| Compound | Space group | Functional | Remark | Maximum zone-center phonon frequency (no LO-TO splitting) [cm^-1] |
|---|---|---|---|---|
| Ge2Ga2Se5 | P-3m1 | DFT-LDA | without LO-TO splitting | 235 |